| Crystal | Symmetry | System | Theory | Remark | Result |
|---|---|---|---|---|---|
| the gas-phase dissociative ionization e⁻ + Hf(NiPr2)(OMe)3 → Hf(NiPr2)(OMe)2⁺ (rearranged) + OCH3 + 2 e⁻ | - | - | PBE0-D3(BJ)//ωB97X-D3(BJ) | not checked against measurements | thermochemical threshold energy at 0 K 10.19 eV |
| cubic ordered Mg₀.₇₅Cd₀.₂₅Te | P-43m | carbon interstitial, alloy with ordered site occupancies, growth conditions best suited to forming the defect, μ_C − μ_C(elemental) = 0 eV | r2SCAN+rVV10 with HSE06 band edges | a lower state may be missing; not checked against measurements | formation energy with Fermi level at valence band top (charge +2) 4.10 eV; formation energy with Fermi level at valence band top (charge +1) 4.37 eV; formation energy with Fermi level at valence band top (charge 0) 5.16 eV; formation energy with Fermi level at valence band top (charge -1) 7.14 eV; formation energy with Fermi level at valence band top (charge -2) 9.68 eV; formation energy with Fermi level in mid gap 5.16 eV |